DFT results

compound & space group & system & functional & volume per atom [Å^3/atom] \\
\hline
BaPt2BAs & I4mm & - & PET-OMat-S (machine-learned potential) & 20.5 \\
Cs$_2$ZrBr$_5$I & I4mm & (100) plane strained biaxially by -1.6% & rev-vdW-DF2 & 36.7 \\
SnSi5N8 & Pm & - & DFT-HSE06 & 11.3 \\
RbLiMgS$_2$ & I$\bar{4}$m2 & - & DFT-r2SCAN & 23.3 \\